First-principles data

DFT-r2SCAN gives Pt3Tl (Pm-3m) a V/N of 16.8 Å³/atom.